{"formula": "OH-covered a-SiO2 with 4.1 OH nm⁻²", "case": "reaction O-H* + O-Sb(OEt)2* → (O)2Sb(OEt)* + EtOH (later ligand exchange; following O-H* + Sb(OEt)3 → O-Sb(OEt)2* + EtOH; the grafted Sb is bonded to one O of the surface), 1.45 nm² surface cell", "xc": "transition-state theory on RPBE//r2SCAN+rVV10", "remark": "r2SCAN+rVV10 missed its lab check on barriers; one patch of a glass that a learned potential made", "log10 of the rate constant in s⁻¹ at 100 °C": 9.4, "log10 of the rate constant in s⁻¹ at 200 °C": 10.1, "log10 of the rate constant in s⁻¹ at 300 °C": 10.5, "log10 of the rate constant in s⁻¹ at 400 °C": 10.8}
{"formula": "β-Si3N4(0001) surface with 6.0 NH2 groups and 6.0 NH groups per nm²", "case": "etch step (*N)2(*NH)Si(OH) + H2O(g) + H2O(g) → (*N)(*NH)Si(OH)2 + *NH + H2O(g) (H2O breaking the Si-N back bond (to *N), with a second H2O as the proton's relay), 1.50 nm² surface cell", "xc": "transition-state theory on HSE06-D3(BJ)//r2SCAN+rVV10 with a ωB97M-V cluster correction", "remark": "r2SCAN+rVV10 missed its lab check on barriers; a lower path may exist", "log10 k (k in s⁻¹, reaction from the adsorbed state, 25 °C)": -24.4, "log10 k (k in s⁻¹, reaction from the adsorbed state, 250 °C)": -9.0, "log10 k (k in s⁻¹, reaction from the adsorbed state, 600 °C)": -0.8}